* Si₇Ge₃Sn₄ in R3m, No. 160, pressure: 1.5 GPa: DFT (LDA) (remark: doubtful) density of states N(E) averaged over approximately EF ± 0.4 eV 0.103 states/eV per atom
* Fe in I4/mmm, No. 139, under uniaxial strain of -1.6% in the [100] direction: DFT-r2SCAN density of states N(E) averaged over approximately EF ± 0.4 eV 1.055 states/eV per atom, largest single-site spin moment (m_max) 2.444 μB, energy relative to the unstrained structure 3.963 meV atom⁻¹, σ_uniaxial (tensile > 0) -6.793 GPa [experiment: unstrained Fe (γ, Fm-3m): ordered moment 0.7 μB (for Fe, neutron diffraction)]